Calculated properties

r2SCAN meta-GGA run on tetragonal YPtCuGa2 [P4/nmm] finished: width of hyperbolic range = 0.00 eV, mean interband ε2 from 800 to 2500 nm = 35
r2SCAN+rVV10 run on RbFePuS3 [P21/m] finished: site moments (Fe) = -3.23 μB, site moments (Pu) = 4.59 μB
r2SCAN+U run on rhombohedral CrV6Sb3O24 [R3] finished: sizes of spin moments (with spin-orbit coupling, Cr) = 2.33 μB, net spin moment (with spin-orbit coupling) = 3.00 μB per formula unit
r2SCAN+U run on triclinic Na10Co4O9 [P-1] finished: electron density of states mass = 0.64 m_e, effective density of conduction states at 300 K = 1.3e+19 per cm³, distance to the next conduction band of its spin = 0.06 eV, hole density of states mass = 16 m_e, effective density of valence states at 300 K = 1.6e+21 per cm³, distance to the next valence band of its spin = 0.00 eV
r2SCAN meta-GGA run on orthorhombic Zr2Al3 [Fdd2] finished: shear modulus = 75.4 GPa, Young's modulus = 186 GPa, Poisson ratio = 0.23, density = 4.70 g/cm³, hydrostatic bulk modulus = 115 GPa, universal anisotropy index = 0.18; vs experiment: density 4.7 g/cm³ (X-ray density)
r2SCAN meta-GGA run on triclinic K2Pu3O8(TeO3)2 [P-1] finished: magnetisation = 0.20 T
r2SCAN meta-GGA run on monoclinic Y2Sc3S6 [C2/m] finished: states at the Fermi level = 0.42 per eV per atom
r2SCAN meta-GGA run on cubic ZrCoRhSn [F-43m] finished: site moments (Co) = 1.68 μB, site moments (Rh) = 0.39 μB, site moments (Sn) = 0.03 μB
r2SCAN meta-GGA run on orthorhombic TaCoNiRh [Pmmm] finished: resistivity times mean free path along worst axis = 26.8 ×10⁻¹⁶ Ω m², spin polarisation of current = -37 %
r2SCAN meta-GGA run on tetragonal SrPd2SiAs [I4mm] finished: bulk modulus = 100 GPa
r2SCAN meta-GGA run on cubic LiNiCr4Se8 [F-43m] finished: magnetic moment = 0.66 μB per atom
r2SCAN meta-GGA run on hexagonal Nb3B2S [P6_3/mmc] finished: absorption of a small sphere in water (400 to 700 nm) = 13 μm²/μm³, absorption of a small sphere in water (700 to 1350 nm) = 5.8 μm²/μm³